First-principles data

Calculations on MgBeZnSe3 in P3m1 with HSE06 yield a calculated band gap of 3.18 eV.
With r²SCAN+rVV10, we obtain for Sc3GaO in Pm-3m a volume of 16.2 Å³ per atom.